Computed values

crystal  symmetry  method  remark  result
ordered Cs₀.₅Rb₀.₅CdP  P4mm  HSE06  doubtful: it includes the strain energy of another functional's geometry  formation energy from the elements -0.37 eV/atom
LiMgCuSn  F-43m  LDA  -  C44 59.35 GPa; Poisson's ratio νH in the Hill approximation 0.287; aggregate compressional wave velocity VP 4.560 km/s; transverse wave speed cT in a polycrystalline solid 2.492 km/s; Debye temperature derived from elastic moduli 330.8 K